Compound; Space group; Case; Method; Remark; Result
cubic ZrIrCo4; F-43m, cubic; -; vdW-DF; -; "DOS near EF (about ±0.4 eV) 1.311 states/eV per atom; spin polarization near the Fermi level -60.51 %; max. atomic spin moment ms 1.463 Bohr magnetons"
TaW2MoSe8; Cm; -; LDA; doubtful: it includes the strain energy of another functional's geometry; E_f -0.7 eV per atom
rhombohedral MnFe4Co3; R-3m, rhombohedral; neutral Fe_Mn, 32-site supercell, all Δμ = 0 relative to the elemental phases; PBEsol; -; defect formation energy -0.2 eV
Sr2AlNbO6; Fm-3m; Ir substituting for Nb, 1 in 4; MS-PBEl; doubtful: it includes the strain energy of another functional's geometry; substitutional energy 8.6 eV